Simulation summary

Within DFT-PBEsol, Ga<sub>7</sub>P<sub>4</sub>Sb<sub>3</sub> (R3, No. 146) is found to have a conduction-band effective mass of 0.04 m0.
Within optB88-vdW, HfZrGeSi<sub>3</sub>N<sub>8</sub> (Pm, No. 6) is found to have a conduction-band effective mass of 1.01 m0.
Within DFT-r2SCAN, Si<sub>4</sub>C<sub>2</sub>SnGe (Pm, No. 6) (remark: doubtful) is found to have a conduction-band effective mass of 0.32 m0.
Within DFT-r2SCAN, LuInAl<sub>2</sub>O<sub>6</sub> (R3, No. 146) is found to have a conduction-band effective mass of 0.39 m0.
Within vdW-DF-cx, Ba<sub>4</sub>Si<sub>3</sub>GeO<sub>12</sub> (P1, No. 1) is found to have a conduction-band effective mass of 0.50 m0.
Within DFT-PBEsol, Mg4AsBr5 (P-62m) is found to have a conduction-band effective mass of 0.24 m0.
Sn<sub>2</sub>GeSiO<sub>8</sub> (I-4, No. 82) was studied in mBJ, where its conduction-band effective mass equals 0.30 m0.
Within DFT-r2SCAN, Pb<sub>9</sub>Cd<sub>3</sub>SeS<sub>5</sub>Te<sub>6</sub> (Cm, No. 8) (remark: doubtful) is found to have a conduction-band effective mass of 0.20 m0.
WTe<sub>2</sub> (R3m, No. 160) was studied in rev-vdW-DF2, where its conduction-band effective mass equals 0.45 m0.
Si<sub>3</sub>As<sub>3</sub>N (P6<sub>3</sub>/m, No. 176) was studied in DFT-PBEsol (remark: doubtful: the gap is so narrow that the bands may be inverted), where its conduction-band effective mass equals 0.29 m0.
Within DFT-PBE, WMoO4 (Cm) (remark: doubtful) is found to have a conduction-band effective mass of 0.63 m0.
SnSi<sub>2</sub>Ge<sub>3</sub> (Imm2, No. 44) was studied in DFT-r2SCAN, where its conduction-band effective mass equals 0.27 m0.
Within PBE+D3(BJ), a sheet of rhombohedral Bi2Se3 (R-3m) (1 layer) is found to have a conduction-band effective mass of 0.11 m0.
Ti<sub>2</sub>N<sub>2</sub>O (Cmc2<sub>1</sub>, No. 36) was studied in DFT-PBE, where its conduction-band effective mass equals 0.94 m0.
Within PBE+D3(BJ), a sheet of alpha-As2Te3 (C2/m) (1 layer) is found to have a conduction-band effective mass of 0.11 m0.
A sheet of InS (P63/mmc) (1 layer) was studied in DFT (LDA), where its conduction-band effective mass equals 0.23 m0.